Simulation summary

Formula, Space group, System, Functional, Remark, Result
Ge2BiSb3Te8, Cm, "neutral V(Te) (site 7 of 8), 42 atoms per supercell", r²SCAN+rVV10, -, mean outward shift of the defect site's first shell of neighbours -0.179 Å; largest shift of a host atom 0.712 Å
(001) Mo4V surface, C2/m, film thickness 5.3 Å, DFT-LDA, -, calculated band gap 0.00 eV
(110) TaHfC2 surface, P4/nmm, film thickness 11.3 Å, r²SCAN+SOC, -, work function 3.45 eV
NaMn3O6, C2/m, "S substituting for O (site 1 of 2), 1 in 18", revPBE0, doubtful: the result may have an error that comes from the set-up or the analysis, calculated widest gap near the Fermi level 1.206 eV
(11-20) Ni2ScLaSi2 surface, P-3m1, film thickness 4.1 Å, r2SCAN meta-GGA, -, work function 3.39 eV
Cu5Ni5Sc2, Pmmm, -, GGA-PBEsol, -, density of states within about 0.4 eV of the Fermi level 0.726 states/eV per atom
VInBaF6, P3m1, "neutral Vac(F) (site 1 of 2), 27 atoms per supercell", GGA-PBEsol, -, net spin moment of the cell 7 μB; largest spin moment on one atom 1.855 μB
(11-20) ordered ZnS0.4Se0.2Te0.4 surface, R3m, film thickness 8.1 Å, DFT-LDA, -, electron affinity 3.76 eV